compound	case	method	Mo-Br distance at the transition state (a bond that the reaction forms) [Å]	Mo-Br distance at the transition state (a bond that the reaction breaks, shortest of 3) [Å]	Mo-Br distance at the transition state (a bond that the reaction breaks, longest of 3) [Å]	lower bound on the transition state's imaginary frequency [cm-1]
Mo(110) with 3.6 Br per nm² on its terrace	etch step *MoBr + *Br → MoBr2(g) (the Mo is an adatom, and takes Br from the terrace), 1.12 nm² cell	r2SCAN+rVV10	3.18	2.62	3.56	78